Computed values

| formula | space group | system | theory | remark | net magnetization [μ_B/atom] | expt. |
|---|---|---|---|---|---|---|
| jacobsite (Mn ferrite) | - | - | optB86b-vdW+U | - | 0.71 | saturation moment per atom = 0.657 μB (spinel, approximate) |
| NiMnP | P-62m, No. 189 | ε_biax = +2.4% in the (10-10) plane, all other strains zero | GGA-PBEsol | - | 0.78 | - |
| VCuOTe | P4/nmm, No. 129 | biaxially strained by -0.5% in the (001) plane | GGA-PBEsol | - | 0.52 | - |
| Co4Ni3Cu | Pmmm | - | r²SCAN | - | 1.19 | - |
| Bi4Mn2CaBa | P4mm, No. 99 | ε_biax = +2% in the (100) plane, all other strains zero | GGA-PBE | not the ground state | 1.01 | - |
| Fe3Na4O6 | C2/m, No. 12 | - | r²SCAN | - | 0.00 | - |
| TiMoTe4 | P4/mmm, No. 123 | biaxially strained by +1.5% in the (001) plane | vdW-DF-cx | - | 0.39 | - |
| BaFe2OS2 | Pmmn | - | SCAN | - | 1.33 | - |
| Fe2Sb | P4/nmm, No. 129 | - | r²SCAN | - | 1.79 | - |
| Ca2TiVO6 | P4/mmm | - | HSE06 | doubtful | 0.10 | - |
| nickel (Ni) | Fm-3m, No. 225 | - | GGA-PBE | - | 0.62 | saturation moment per atom = 0.61 μB (fcc, 298 K) |
| V2Sc2GeSi | P4mm, No. 99 | uniaxial strain ε = +2% along [100] | r²SCAN | - | 0.19 | - |
| YFe5 | P6/mmm | - | WC | - | 1.46 | - |
| Cu3Mn | Cmmm, No. 65 | [010] axis strained by +1.5%, remaining dimensions unchanged | GGA-PBE | not the ground state | 0.92 | - |
| GaCoMgO4 | Imma, No. 74 | - | r²SCAN | - | 0.00 | - |
| OsMnWZr | I-4m2, No. 119 | - | r²SCAN | - | 0.00 | - |
| MgMnSe2 | P-4m2 | at 0.5 GPa | GGA-PBE | - | 0.00 | - |
| ScBiFe2O6 | R3 | - | r²SCAN | - | 0.70 | - |
| Ba4La2Ni6O13 | Fmmm | - | PBE+U | - | 0.48 | - |
| SbFeNi2O6 | R3, No. 146 | - | GGA-PBE | doubtful | 0.50 | - |
| ReVSe4 | P-6m2, No. 187 | pressurized to 4.5 GPa | rev-vdW-DF2 | - | 0.00 | - |
| NiCoFe6 | P4/mmm, No. 123 | constrained to the Fe6PtNi lattice | WC | - | 2.22 | - |
| Mn2Ti4Sr3O15 | C2/m, No. 12 | - | r²SCAN | - | 0.25 | - |
| C14 Laves phase Fe2Nb | P63/mmc, No. 194 | +0.75% [0001]/[1-100] shear strain | GGA-PBEsol | - | 0.73 | - |
| CuAuCo | P3m1, No. 156 | pressurized to 7.5 GPa | rSCAN | - | 0.00 | - |
| L21 Co2MnGe | - | - | GGA-PBE | - | 1.25 | saturation moment per atom = 1.33 μB (bulk) |
| AlMn2ScAs | I4mm, No. 107 | constrained to the GdMn2AlAs lattice | r²SCAN | - | 1.11 | - |
| AuGdAsSb | P4/nmm, No. 129 | - | PBE+U | - | 0.00 | - |
| CuPbF6 | P-1 | +0.75% shear strain between [001] and [100] | GGA-PBEsol | - | 0.12 | - |
| VNiP | F-43m | +1.2% shear strain between [001] and [110] | GGA-PBEsol | - | 0.58 | - |
| Zr2NiKF11 | P-1, No. 2 | - | PBE+U | - | 0.13 | - |
| PtFe7 | Cmmm, No. 65 | - | GGA-PBE | - | 2.17 | - |